{"formula": "HgMg4S5", "sg": "I-4", "case": "+4.5% uniaxial strain along [110]", "xc": "CHGNet 0.3.0 (machine-learned potential)", "average volume per atom [A^3/atom]": 24}
{"formula": "Hf₂GaN", "sg": "R3̄m, #166", "case": "-0.5% [112̄0] uniaxial strain", "xc": "PET-OMat-S (machine-learned potential)", "average volume per atom [A^3/atom]": 16}